With r2SCAN, we obtain for an In atom (neighbours O at 2.15, 2.20, 2.21, 2.21 and 2.45 Å; H at 1.83 Å; nearest metal In at 3.00 Å; 1.83 Å from the defect) at an O vacancy holding two H (charge 0; as two H on metals; the missing O was bonded to 1 In and 2 Ga; nearest metals Ga at 1.8 Å, In at 2.2 Å, Ga at 2.4 Å, Ga at 3.4 Å and Ga at 3.8 Å) in amorphous oxide with a metal composition of In:Ga:Zn = 2:3:1 (remark: not checked against measurements; a learned potential made the glass; with the core hole its sign may differ) an initial-state In 1s core-level binding energy shift relative to the In average in the defect-free film of 0.29 eV and an initial-state In 1s core-level shift (CLS) from the same atom's binding energy in the pristine structure of -0.33 eV.
With r2SCAN, we obtain for an In atom (bonded to 5 O; 3.96 Å from the defect) at interstitial H (charge -1; as a hydroxyl; nearest metals Zn at 2.3 Å, In at 2.5 Å, In at 2.7 Å, In at 2.8 Å and In at 2.9 Å) in amorphous In-Zn oxide (In:Zn = 2:1) (remark: not checked against measurements; a learned potential made the glass; it may ionize in a larger cell; metals trap two of the electrons, and in HSE06 such forms are almost never as stable as charge +1; without the cell's charged background, about 0.2 eV higher per unit of positive charge; with the core hole its sign may differ) an initial-state In 1s core-level binding energy shift relative to the In average in the defect-free film of -0.01 eV and an initial-state In 1s core-level shift (CLS) from the same atom's binding energy in the pristine structure of -0.27 eV.
Calculations on an In atom (bonded to 6 O; 3.74 Å from the defect) at an O vacancy (charge +2; the missing O was bonded to 2 In and 2 Zn; nearest metals Zn at 2.2 Å, In at 2.5 Å, Zn at 2.6 Å, In at 2.7 Å and Zn at 3.6 Å) in amorphous oxide with a metal composition of In:Ga:Zn = 3:1:1 with r2SCAN (remark: not checked against measurements; a learned potential made the glass; without the cell's charged background, about 0.2 eV higher per unit of positive charge; with the core hole its sign may differ) yield an initial-state In 1s core-level binding energy shift relative to the In average in the defect-free film of -0.34 eV and an initial-state In 1s core-level shift (CLS) from the same atom's binding energy in the pristine structure of 0.12 eV.
With r2SCAN, we obtain for an In atom (bonded to 6 O; 2.92 Å from the defect) at two interstitial H from a split H2 (charge 0; as one H on metal and a hydroxyl; the metals nearest to either H are In at 1.8 Å, In at 2.6 Å, In at 2.6 Å, In at 2.6 Å and In at 2.7 Å) in amorphous oxide with a metal composition of In:Ga:Zn = 4:1:1 (remark: not checked against measurements; a learned potential made the glass; with the core hole its sign may differ) an initial-state In 1s core-level binding energy shift relative to the In average in the defect-free film of -0.10 eV and an initial-state In 1s core-level shift (CLS) from the same atom's binding energy in the pristine structure of 0.01 eV.
With r2SCAN, we obtain for an In atom (bonded to 5 O; to 6 O without the defect; 2.78 Å from the defect) at an O vacancy with one H 6.8 Å away (charge +1; as H on metal; the missing O was bonded to 2 In, 1 Ga and 1 Zn; the metals nearest to the vacant site are Zn at 1.9 Å, In at 1.9 Å, Ga at 2.3 Å, In at 2.5 Å and In at 3.4 Å) in amorphous oxide with a metal composition of In:Ga:Zn = 3:2:1 (remark: not checked against measurements; a learned potential made the glass; includes a lasting rearrangement of the glass; without the cell's charged background, about 0.2 eV higher per unit of positive charge; with the core hole its sign may differ) an initial-state In 1s core-level binding energy shift relative to the In average in the defect-free film of 0.26 eV and an initial-state In 1s core-level shift (CLS) from the same atom's binding energy in the pristine structure of -0.14 eV.
With r2SCAN, we obtain for an In atom (bonded to 5 O; 3.85 Å from the defect) at an O vacancy holding one H (charge -1; as H on metal; the missing O was bonded to 2 In and 1 Ga; nearest metals Ga at 1.9 Å, In at 2.1 Å, In at 2.3 Å, In at 3.2 Å and Ga at 3.3 Å) in amorphous InGaO_x (In/Ga = 2/1) (remark: not checked against measurements; a learned potential made the glass; metals trap two of the electrons, and in HSE06 such forms are almost never as stable as charge +1; without the cell's charged background, about 0.2 eV higher per unit of positive charge; with the core hole its sign may differ) an initial-state In 1s core-level binding energy shift relative to the In average in the defect-free film of 0.19 eV and an initial-state In 1s core-level shift (CLS) from the same atom's binding energy in the pristine structure of 0.25 eV.
With r2SCAN, we obtain for an In atom (bonded to 5 O; 3.31 Å from the defect) at interstitial H (charge -1; as H on metal; nearest metals In at 1.9 Å, In at 2.0 Å, In at 2.9 Å, In at 3.3 Å and In at 3.4 Å) in amorphous In2O3 (remark: not checked against measurements; a learned potential made the glass; the structure isn't a minimum in HSE06; usually not the lowest form at this charge; without the cell's charged background, about 0.2 eV higher per unit of positive charge; with the core hole its sign may differ) an initial-state In 1s core-level binding energy shift relative to the In average in the defect-free film of -0.19 eV and an initial-state In 1s core-level shift (CLS) from the same atom's binding energy in the pristine structure of -0.08 eV.
Calculations on an In atom (bonded to 5 O; to 6 O without the defect; 2.32 Å from the defect) at an O vacancy (charge +2; the missing O was bonded to 1 In and 3 Zn; nearest metals Zn at 1.9 Å, Zn at 2.3 Å, In at 2.3 Å, Zn at 2.6 Å and Zn at 2.9 Å) in amorphous InZnO_x (In/Zn = 1/2) with r2SCAN (remark: not checked against measurements; a learned potential made the glass; without the cell's charged background, about 0.2 eV higher per unit of positive charge; with the core hole its sign may differ) yield an initial-state In 1s core-level binding energy shift relative to the In average in the defect-free film of 0.25 eV and an initial-state In 1s core-level shift (CLS) from the same atom's binding energy in the pristine structure of 0.05 eV.
Calculations on an In atom (bonded to 6 O; 3.71 Å from the defect) at interstitial H (charge -1; as H on metal; nearest metals Zn at 1.7 Å, In at 1.9 Å, Zn at 2.9 Å, Zn at 3.3 Å and Zn at 3.4 Å) in amorphous InZnO_x (In/Zn = 1/1) with r2SCAN (remark: not checked against measurements; a learned potential made the glass; usually not the lowest form at this charge; includes a lasting rearrangement of the glass; without the cell's charged background, about 0.2 eV higher per unit of positive charge; with the core hole its sign may differ) yield an initial-state In 1s core-level binding energy shift relative to the In average in the defect-free film of -0.01 eV and an initial-state In 1s core-level shift (CLS) from the same atom's binding energy in the pristine structure of 0.19 eV.
Calculations on an In atom (bonded to 5 O; 3.78 Å from the defect) at an O vacancy holding one H (charge -1; as H on metal; the missing O was bonded to 4 Zn; nearest metals Zn at 1.8 Å, Zn at 1.9 Å, Zn at 2.1 Å, Zn at 2.1 Å and Ga at 3.5 Å) in amorphous oxide with a metal composition of In:Ga:Zn = 5:1:6 with r2SCAN (remark: not checked against measurements; a learned potential made the glass; it may ionize in a larger cell; metals trap two of the electrons, and in HSE06 such forms are almost never as stable as charge +1; without the cell's charged background, about 0.2 eV higher per unit of positive charge; with the core hole its sign may differ) yield an initial-state In 1s core-level binding energy shift relative to the In average in the defect-free film of -0.08 eV and an initial-state In 1s core-level shift (CLS) from the same atom's binding energy in the pristine structure of -0.51 eV.
With r2SCAN, we obtain for an In atom (bonded to 5 O; 2.47 Å from the defect) at an O vacancy with two H 3.6 and 3.9 Å away (charge +2; as one H on metal and a hydroxyl; the missing O was bonded to 1 In and 3 Zn; the metals nearest to the vacant site are Zn at 1.7 Å, Zn at 2.2 Å, Zn at 2.2 Å, In at 2.5 Å and Zn at 3.0 Å) in amorphous oxide with a metal composition of In:Ga:Zn = 2:1:3 (remark: not checked against measurements; a learned potential made the glass; without the cell's charged background, about 0.2 eV higher per unit of positive charge; with the core hole its sign may differ) an initial-state In 1s core-level binding energy shift relative to the In average in the defect-free film of 0.20 eV and an initial-state In 1s core-level shift (CLS) from the same atom's binding energy in the pristine structure of 0.18 eV.
With r2SCAN, we obtain for an In atom (bonded to 6 O; 3.14 Å from the defect) at interstitial H (charge +1; as a hydroxyl; nearest metals Ga at 2.5 Å, In at 2.6 Å, In at 2.6 Å, In at 2.9 Å and In at 3.1 Å) in amorphous oxide with a metal composition of In:Ga:Zn = 5:1:3 (remark: not checked against measurements; a learned potential made the glass; without the cell's charged background, about 0.2 eV higher per unit of positive charge; with the core hole its sign may differ) an initial-state In 1s core-level binding energy shift relative to the In average in the defect-free film of -0.28 eV and an initial-state In 1s core-level shift (CLS) from the same atom's binding energy in the pristine structure of 0.17 eV.
Calculations on an In atom (bonded to 6 O; 2.54 Å from the defect) at interstitial H (charge +1; as a hydroxyl; nearest metals Ga at 2.3 Å, Ga at 2.5 Å, In at 2.5 Å, Ga at 2.6 Å and Ga at 3.0 Å) in amorphous InGaO_x (In/Ga = 1/5) with r2SCAN (remark: not checked against measurements; a learned potential made the glass; without the cell's charged background, about 0.2 eV higher per unit of positive charge; with the core hole its sign may differ) yield an initial-state In 1s core-level binding energy shift relative to the In average in the defect-free film of -0.25 eV and an initial-state In 1s core-level shift (CLS) from the same atom's binding energy in the pristine structure of -0.07 eV.
Calculations on an In atom (bonded to 6 O and 1 H; to 6 O without the defect; 1.96 Å from the defect) at interstitial H (charge -1; as H on metal; nearest metals In at 1.7 Å, In at 2.0 Å, In at 3.1 Å, In at 3.5 Å and Ga at 3.7 Å) in amorphous oxide with a metal composition of In:Ga:Zn = 10:1:1 with r2SCAN (remark: not checked against measurements; a learned potential made the glass; usually not the lowest form at this charge; without the cell's charged background, about 0.2 eV higher per unit of positive charge; with the core hole its sign may differ) yield an initial-state In 1s core-level binding energy shift relative to the In average in the defect-free film of -0.43 eV and an initial-state In 1s core-level shift (CLS) from the same atom's binding energy in the pristine structure of -0.08 eV.
Calculations on an In atom (bonded to 5 O; 3.18 Å from the defect) at interstitial H (charge -1; as H on metal; nearest metals In at 1.9 Å, In at 1.9 Å, In at 3.2 Å, In at 3.2 Å and In at 3.5 Å) in amorphous InZnO_x (In/Zn = 5/1) with r2SCAN (remark: not checked against measurements; a learned potential made the glass; usually not the lowest form at this charge; includes a lasting rearrangement of the glass; without the cell's charged background, about 0.2 eV higher per unit of positive charge; with the core hole its sign may differ) yield an initial-state In 1s core-level binding energy shift relative to the In average in the defect-free film of -0.19 eV and an initial-state In 1s core-level shift (CLS) from the same atom's binding energy in the pristine structure of -0.01 eV.
Calculations on an In atom (bonded to 6 O; 3.43 Å from the defect) at interstitial H (charge -1; as a hydroxyl; nearest metals Ga at 2.4 Å, Ga at 2.6 Å, Ga at 2.6 Å, In at 2.7 Å and In at 3.4 Å) in amorphous InGaO_x (In/Ga = 1/1) with r2SCAN (remark: not checked against measurements; a learned potential made the glass; metals trap two of the electrons, and in HSE06 such forms are almost never as stable as charge +1; without the cell's charged background, about 0.2 eV higher per unit of positive charge; with the core hole its sign may differ) yield an initial-state In 1s core-level binding energy shift relative to the In average in the defect-free film of 0.33 eV and an initial-state In 1s core-level shift (CLS) from the same atom's binding energy in the pristine structure of 0.12 eV.